Simulation summary

## LiSiB (P6_3mc)
r²SCAN results
shear modulus: 132 GPa
Young's modulus: 290 GPa